Calculated properties

Q: What does PBE0-D3(BJ) give for the gas-phase reaction ReMe(CO)5 → ReMe(CO)4 + CO (remark: not checked against measurements)?
A: The bond dissociation enthalpy, ΔH_298 is 162.0 kJ mol⁻¹ and the ΔS_rxn at 298 K and 1 bar is 164 J/(mol K).

Task: estimate the ωB97M-V//ωB97X-D3(BJ) result for the reaction MoO₂ClBr(g) + e⁻ → MoO₂Cl⁺(g) + Br(g) + 2e⁻ (remark: not checked against measurements).
Answer: Eth (thermochemical, 0 K) 12.83 eV

Q: What does LAK on r²SCAN geometries give for heavily doped SiGe (F-43m) with 0.926% substitution of Si by B ([B] = 2.2×10²⁰ cm⁻³) (ordered alloy, periodic array of neutral dopants, at the undoped r2SCAN lattice, no spin-orbit coupling) (remark: the same calculation in HSE06 missed its lab check)?
A: The theoretical shift in bandgap energy from the undoped to the doped crystal (host-like band edges) is -0.010 eV.

Task: estimate the LAK on r²SCAN geometries result for a Ga atom (bonded to 4 O at 1.80 to 1.91 Å) in low-density amorphous InGaZnO₄ (5.24 g/cm³) (defect-free, quenched sample 5) (remark: such values missed their lab check; a learned potential made the glass).
Answer: ⁷¹Ga QCC (C_Q) 18.2 MHz